- amorphous phase of In-Ga-Zn-O with 1:3:6 cation stoichiometry, Zn atom (bonded to 4 O; 3.58 Å from the defect) at interstitial H (charge -1; as H on metal; nearest metals Ga at 1.6 Å, Ga at 2.0 Å, Ga at 2.9 Å, In at 3.0 Å and Zn at 3.3 Å): HSE06 on r²SCAN geometries (remark: such values missed their lab check; a learned potential made the glass; usually not the lowest form at this charge) quadrupole coupling C_Q of ⁶⁷Zn 9.8 MHz
- In-Zn-O in the amorphous phase (In:Zn at. ratio 1:5), Zn atom (bonded to 4 O at 1.93 to 2.10 Å), sample 6, generated by quenching, no defect introduced: DFT (r2SCAN) (remark: such values missed their lab check; a learned potential made the glass) quadrupole coupling C_Q of ⁶⁷Zn -23.5 MHz, field-gradient asymmetry η 0.76
- Ga-Zn-O in the amorphous phase (Ga:Zn at. ratio 1:5), Zn atom (bonded to 4 O at 1.93 to 2.02 Å), sample 6, generated by quenching, no defect introduced: HSE06 on r²SCAN geometries (remark: such values missed their lab check; a learned potential made the glass) quadrupole coupling C_Q of ⁶⁷Zn 30.0 MHz
- Ga-Zn-O in the amorphous phase (Ga:Zn at. ratio 1:2), Zn atom (bonded to 4 O; 3.83 Å from the defect) at an O vacancy (charge 0; the missing O was bonded to 2 Ga and 2 Zn; nearest metals Ga at 1.5 Å, Zn at 1.5 Å, Ga at 1.9 Å, Zn at 2.9 Å and Ga at 3.5 Å): DFT (r2SCAN) (remark: such values missed their lab check; a learned potential made the glass) quadrupole coupling C_Q of ⁶⁷Zn 16.6 MHz, field-gradient asymmetry η 0.71
- Ga-Zn-O in the amorphous phase (Ga:Zn at. ratio 2:1), Zn atom (neighbours O at 1.92, 2.12, 2.23 and 2.32 Å; H at 1.66 Å; nearest metal Ga at 2.90 Å; 1.66 Å from the defect) at interstitial H (charge -1; as H on metal; nearest metals Zn at 1.7 Å, Ga at 1.7 Å, Ga at 3.2 Å, Ga at 3.3 Å and Ga at 3.4 Å): DFT (r2SCAN) (remark: such values missed their lab check; a learned potential made the glass; usually not the lowest form at this charge; includes a lasting rearrangement of the glass) quadrupole coupling C_Q of ⁶⁷Zn -22.2 MHz, field-gradient asymmetry η 0.73
- amorphous In-Ga-Zn oxide (In:Ga:Zn = 2:1:3), Zn atom (with a share of the trapped electrons; neighbours O at 1.95 and 2.01 Å; nearest metal Zn at 2.43 Å; 1.57 Å from the defect) at an O vacancy (charge 0; the missing O was bonded to 1 In, 1 Ga and 2 Zn; nearest metals Zn at 1.6 Å, Zn at 1.6 Å, In at 2.0 Å, Ga at 2.3 Å and Zn at 3.3 Å): HSE06 on r²SCAN geometries (remark: such values missed their lab check; a learned potential made the glass) quadrupole coupling C_Q of ⁶⁷Zn 38.0 MHz, field-gradient asymmetry η 0.48
- In-Zn-O in the amorphous phase (In:Zn at. ratio 1:2), Zn atom (bonded to 4 O; 3.79 Å from the defect) at an O vacancy holding one H (charge +1; as H on metal; the missing O was bonded to 3 In and 2 Zn; nearest metals Zn at 1.9 Å, In at 2.1 Å, In at 2.5 Å, In at 2.7 Å and Zn at 2.7 Å): HSE06 on r²SCAN geometries (remark: such values missed their lab check; a learned potential made the glass) quadrupole coupling C_Q of ⁶⁷Zn -17.9 MHz
- In-Zn-O in the amorphous phase (In:Zn at. ratio 5:1), Zn atom (bonded to 5 O; 2.94 Å from the defect) at an O vacancy holding one H (charge +1; as H on metal; the missing O was bonded to 3 In; nearest metals In at 2.0 Å, In at 2.3 Å, In at 2.3 Å, Zn at 3.0 Å and In at 3.4 Å): HSE06 on r²SCAN geometries (remark: such values missed their lab check; a learned potential made the glass) quadrupole coupling C_Q of ⁶⁷Zn 13.7 MHz
- In-Zn-O in the amorphous phase (In:Zn at. ratio 1:3), Zn atom (bonded to 4 O; 3.87 Å from the defect) at interstitial H (charge +1; as a hydroxyl; nearest metals Zn at 2.4 Å, Zn at 2.5 Å, Zn at 2.7 Å, In at 2.8 Å and Zn at 3.0 Å): DFT (r2SCAN) (remark: such values missed their lab check; a learned potential made the glass; the sign means little, as η is near 1) quadrupole coupling C_Q of ⁶⁷Zn -15.2 MHz, field-gradient asymmetry η 0.98
- amorphous phase of In-Ga-Zn-O with 1:1:2 cation stoichiometry, Zn atom (bonded to 4 O at 1.90 to 2.11 Å), sample 7, generated by quenching, no defect introduced: HSE06 on r²SCAN geometries (remark: such values missed their lab check; a learned potential made the glass) quadrupole coupling C_Q of ⁶⁷Zn 28.3 MHz
- Ga-Zn-O in the amorphous phase (Ga:Zn at. ratio 1:1), Zn atom (bonded to 4 O at 1.90 to 2.21 Å), sample 5, generated by quenching, no defect introduced: DFT (r2SCAN) (remark: such values missed their lab check; a learned potential made the glass) quadrupole coupling C_Q of ⁶⁷Zn -22.7 MHz, field-gradient asymmetry η 0.88
- amorphous phase of In-Ga-Zn-O with 3:2:1 cation stoichiometry, Zn atom (bonded to 4 O at 1.92 to 2.07 Å), sample 5, generated by quenching, no defect introduced: DFT (r2SCAN) (remark: such values missed their lab check; a learned potential made the glass) quadrupole coupling C_Q of ⁶⁷Zn 22.8 MHz, field-gradient asymmetry η 0.21
- amorphous In-Ga-Zn oxide (In:Ga:Zn = 10:1:1), Zn atom (bonded to 4 O and 1 H; to 4 O without the defect; 1.87 Å from the defect) at an O vacancy holding two H (charge +2; as one H on metal and a hydroxyl; the missing O was bonded to 2 Ga and 1 Zn; nearest metals Ga at 1.8 Å, Zn at 1.9 Å, Ga at 2.8 Å, Ga at 3.2 Å and In at 3.5 Å): DFT (r2SCAN) (remark: such values missed their lab check; a learned potential made the glass) quadrupole coupling C_Q of ⁶⁷Zn 5.7 MHz, field-gradient asymmetry η 0.05
- amorphous In-Ga-Zn oxide (In:Ga:Zn = 5:1:6), Zn atom (bonded to 4 O; 2.27 Å from the defect) at interstitial H (charge -1; as a hydroxyl; nearest metals Zn at 2.3 Å, Zn at 2.4 Å, Zn at 2.5 Å, In at 2.9 Å and Zn at 2.9 Å): LAK on r²SCAN geometries (remark: such values missed their lab check; a learned potential made the glass; it may ionize in a larger cell; metals trap two of the electrons, and in HSE06 such forms are almost never as stable as charge +1; includes a lasting rearrangement of the glass) quadrupole coupling C_Q of ⁶⁷Zn 8.4 MHz